- β-ZrF4(-111), ligand transfer F* + TiCl4 → Cl* + TiFCl3, which hands Cl to a top Zr atom (originally bonded to 6 F), 1.80 nm² cell: r2SCAN+rVV10 length of the Cl–Zr bond formed in the reaction, in the product geometry 2.33 Å